DFT results

B-doped zinc-blende Al$_{0.67}$Sc$_{0.33}$N (4.17% of cations replaced), 0 GPa, Al$_{30}$Sc$_{16}$B$_{2}$N$_{48}$ quasirandom supercell, single configuration
functional: r2SCAN
remark: not checked against measurements
energy above the wurtzite phase: 110.1 meV per formula unit

Al$_{0.83}$Sc$_{0.17}$N with 12.5% cation-site Y doping in the layered-hexagonal (h-BN-type) phase, layers held planar, 0 GPa, Al$_{34}$Sc$_{8}$Y$_{6}$N$_{48}$ quasirandom supercell, single configuration
functional: r2SCAN
remark: not checked against measurements
energy above the wurtzite phase: 152.1 meV per formula unit

layered hexagonal (held flat) Al0.67Sc0.33N with Gd on 12.5% of the cation sites, stress-free, one quasi-random Al26Sc16Gd6N48 cell
functional: HSE06 on r2SCAN+rVV10 geometries
remark: not checked against measurements
energy above the wurtzite phase: 111.4 meV per formula unit

Y-doped zinc-blende AlN (41.7% of cations replaced), 0 GPa, Al$_{28}$Y$_{20}$N$_{48}$ quasirandom supercell, single configuration
functional: HSE06 on r2SCAN+rVV10 geometries
remark: not checked against measurements
energy above the wurtzite phase: 107.5 meV per formula unit

rock salt AlN with Er on 25% of the cation sites, stress-free, one quasi-random Al36Er12N48 cell
functional: r2SCAN+rVV10
remark: this method missed its lab check
energy above the wurtzite phase: 339.7 meV per formula unit

rock salt GaN with B on 2.08% of the cation sites, stress-free, one quasi-random Ga47BN48 cell
functional: PBEsol
remark: the same calculation in r2SCAN+rVV10 missed its lab check
energy above the wurtzite phase: 855.0 meV per formula unit

rock salt AlN with Lu on 41.7% of the cation sites, stress-free, one quasi-random Al28Lu20N48 cell
functional: HSE06 on r2SCAN+rVV10 geometries
remark: the same calculation in r2SCAN+rVV10 missed its lab check
energy above the wurtzite phase: 217.1 meV per formula unit

Sc-doped zinc-blende GaN (16.7% of cations replaced), 0 GPa, Ga$_{40}$Sc$_{8}$N$_{48}$ quasirandom supercell, single configuration
functional: LDA
remark: not checked against measurements
energy above the wurtzite phase: 39.6 meV per formula unit

rs-AlN with 25 cation% Zn and 8.33 cation% W, 0 GPa, Al$_{32}$Zn$_{12}$W$_{4}$N$_{48}$ quasirandom supercell, single configuration
functional: r2SCAN
remark: the same calculation in r2SCAN+rVV10 missed its lab check
energy above the wurtzite phase: 340.5 meV per formula unit

rs-AlN with 4.17 cation% Mg and 2.08 cation% V, 0 GPa, Al$_{45}$Mg$_{2}$VN$_{48}$ quasirandom supercell, single configuration
functional: r2SCAN+rVV10
remark: this method missed its lab check
energy above the wurtzite phase: 269.9 meV per formula unit

zb-Al$_{0.67}$Sc$_{0.33}$N supercell with Be substituted at 18.8% of the cation positions and 6.25% of the N positions emptied to compensate, 0 GPa, Al$_{23}$Sc$_{16}$Be$_{9}$N$_{45}$ quasirandom supercell, single configuration
functional: PBEsol
remark: not checked against measurements
energy above the wurtzite phase: 103.0 meV per formula unit

In-doped rocksalt Al$_{0.75}$Sc$_{0.25}$N with 12.5% of the cation sites substituted, 0 GPa, Al$_{30}$Sc$_{12}$In$_{6}$N$_{48}$ quasirandom supercell, single configuration
functional: PBEsol
remark: the same calculation in r2SCAN+rVV10 missed its lab check
energy above the wurtzite phase: 164.7 meV per formula unit